Calculated properties

When the reaction ZrH3* + F* + SiH4(g) → ZrH4* + SiH3F(g) at a top Zr atom (originally bonded to already come out onto the surface, 6.4 Å from its site, and has 6 F) on F-covered monoclinic ZrO2(-111), 18.0 F atoms/nm² (for a reconstructed variant of the surface, lateral cell area 1.33 nm²) is calculated with HSE06-D3(BJ)//r²SCAN+rVV10 (remark: not checked against measurements; includes a rearrangement of the surface; the surface has many rebuilt forms, and lower ones may exist; the surface is metastable, as it has a lower form), the reaction energy of the ligand's uptake is 0.91 eV. We ran RPBE//r²SCAN+rVV10 on the reaction HfBr* + F* + HBr(g) → HfBr2* + HF(g) at the added Hf atom (originally bonded to 6 F) on (100) HfF4 with one additional HfF4 unit (A = 1.52 nm² per surface cell) (remark: not checked against measurements) and found that its reaction energy of the ligand's uptake is 0.34 eV. We ran ωB97M-V//r²SCAN+rVV10 on the reaction La(CH3COO)* + F* + CH3COOH(g) → La(CH3COO)2* + HF(g) at a top La atom (originally bonded to 9 F) on (0001)-oriented LaF3 surface (A = 1.33 nm² per surface cell) (remark: not checked against measurements) and found that its reaction energy of the ligand's uptake is -0.29 eV. When the reaction Hf* + TMEDA(g) → Hf(TMEDA)* (TMEDA = tetramethylethylenediamine) at a top Hf atom (originally bonded to 4 O and 3 Cl) on chlorine-terminated m-HfO2(-111) with a Cl surface density of 9.2 nm⁻² (A = 1.31 nm² per surface cell) is calculated with rev-vdW-DF2//r²SCAN+rVV10 (remark: not checked against measurements; includes the strain of a crowded layer; may include a rearrangement of the surface), the reaction energy of the ligand's uptake is -2.14 eV.